Q: What does vdW-DF-cx give for the (10-10) facet of hexagonal CaLa2Ag6 (P6/mmm, hexagonal) (t_film = 21.4 Å) (remark: doubtful: it includes the strain energy of another functional's geometry)?
A: The surface energy γ is 1.26 J m-2.

Q: What does DFT (PBEsol) give for the (010) facet of orthorhombic Ti3Pt2PdZn2Al (Amm2, orthorhombic) (t_film = 12.8 Å)?
A: The surface energy γ is 2.35 J m-2.

Q: What does DFT-LDA give for the (010) facet of orthorhombic MnFe2Ga (Immm, orthorhombic) (t_film = 8.0 Å) (remark: doubtful: it includes the strain energy of another functional's geometry)?
A: The surface energy γ is 2.59 J m-2.

Q: What does SevenNet-l3i5 (machine-learned potential) give for the (110) facet of tetragonal Gd2AgZn (P4/mmm, tetragonal) (t_film = 7.6 Å)?
A: The surface energy γ is 0.65 J m-2.

Q: What does r2SCAN meta-GGA give for the (11-20) facet of hexagonal CoPdNi2 (P-6m2, hexagonal) (t_film = 6.4 Å) (remark: doubtful: it includes the strain energy of another functional's geometry)?
A: The surface energy γ is 1.97 J m-2.

Task: estimate the PET-OMAD-S (machine-learned potential) result for the (11-20) facet of rhombohedral Al3B2As5 (R3m, rhombohedral) (t_film = 3.7 Å).
Answer: surface energy γ 0.51 J m-2

Task: estimate the PET-OMat-S (machine-learned potential) result for the (11-20) facet of trigonal Ir2Rh7 (P-31m, trigonal) (t_film = 9.3 Å).
Answer: surface energy γ 2.40 J m-2

Q: What does r²SCAN+rVV10 give for the (100) facet of orthorhombic LaNi2SbN (Cmcm, orthorhombic) (t_film = 7.5 Å)?
A: The surface energy γ is 1.44 J m-2.

Q: What does vdW-DF-cx give for the (001) facet of orthorhombic AuAg (Pmma, orthorhombic) (t_film = 10.0 Å) (remark: doubtful: it includes the strain energy of another functional's geometry)?
A: The surface energy γ is 1.40 J m-2.

Task: estimate the MEAM (force field) result for the (001) surface of V2Pd5 (C2/c) (10.5 Å film).
Answer: surface energy γ 2.28 J m-2

Q: What does PET-OMat-S (machine-learned potential) give for the (11-20) facet of hexagonal MnFe (P-6m2, hexagonal) (t_film = 4.9 Å) (remark: doubtful)?
A: The surface energy γ is 2.74 J m-2.

Q: What does WC give for the (0001) surface of In2Te (P-3m1) (22.1 Å film) (remark: doubtful: it includes the strain energy of another functional's geometry)?
A: The surface energy γ is 0.40 J m-2.

Q: What does HSE06 hybrid DFT give for the (110) facet of tetragonal TiTaIr2 (P4/mmm, tetragonal) (t_film = 6.1 Å) (remark: doubtful: it includes the strain energy of another functional's geometry)?
A: The surface energy γ is 2.90 J m-2.

Task: estimate the HSE06 hybrid DFT result for the (010) facet of monoclinic cobalt pyrovanadate (Co2V2O7) (C2/m, monoclinic) (t_film = 12.7 Å).
Answer: surface energy γ 0.50 J m-2

Q: What does rev-vdW-DF2 give for the (010) facet of monoclinic Hf3TaNb2C6 (C2/m, monoclinic) (t_film = 4.8 Å) (remark: doubtful: it includes the strain energy of another functional's geometry)?
A: The surface energy γ is 3.81 J m-2.

Task: estimate the DFT-LDA result for the (10-11) facet of trigonal In2Au2Sn (P-3m1, trigonal) (t_film = 10.1 Å) (remark: doubtful: it includes the strain energy of another functional's geometry).
Answer: surface energy γ 0.74 J m-2

Task: estimate the DFT-LDA result for the (10-10) surface of SrZnO2 (P3121) (16.3 Å film).
Answer: surface energy γ 1.36 J m-2

Q: What does optPBE-vdW give for the (010) facet of orthorhombic MgCd2S3 (Cmc21, orthorhombic) (t_film = 3.5 Å) (remark: doubtful: it includes the strain energy of another functional's geometry)?
A: The surface energy γ is 0.44 J m-2.

Q: What does HSE06 hybrid DFT give for the (11-20) facet of rhombohedral CaCoNi2Ga4 (R-3m, rhombohedral) (t_film = 4.0 Å) (remark: doubtful: it includes the strain energy of another functional's geometry)?
A: The surface energy γ is 1.27 J m-2.

Experiment gives Cu0.8Au0.2 (alloy) a mean surface energy of 1.16 J/m² (1123 K).
Q: What does DFT-LDA give for the (110) facet of tetragonal AuCu4 (I4/mmm, tetragonal) (t_film = 7.7 Å) (remark: doubtful: it includes the strain energy of another functional's geometry)?
A: The surface energy γ is 1.78 J m-2.

Task: estimate the rSCAN result for the (010) facet of monoclinic PtPdTe2Se2 (P21/c, monoclinic) (t_film = 16.3 Å) (remark: doubtful: it includes the strain energy of another functional's geometry).
Answer: surface energy γ 0.31 J m-2

Q: What does DFT (PBEsol) give for the (100) surface of BaMnFeAs2 (I-4m2) (5.9 Å film)?
A: The surface energy γ is 1.20 J m-2.

Q: What does HSE06 hybrid DFT give for the (110) surface of Ru4GeSi3 (P4/mmm) (6.2 Å film) (remark: doubtful: it includes the strain energy of another functional's geometry)?
A: The surface energy γ is 1.85 J m-2.

Task: estimate the HSE06 hybrid DFT result for the (010) surface of Mg4La2PtAg (Amm2) (8.8 Å film) (remark: doubtful: it includes the strain energy of another functional's geometry).
Answer: surface energy γ 0.94 J m-2